[DFT-r2SCAN] ZrTiB4 (space group P6/mmm): magnetic moment = 0.00 μ_B/atom
[r2SCAN+rVV10] wurtzite cadmium sulphide (space group P6_3mc): magnetic moment = 0.00 μ_B/atom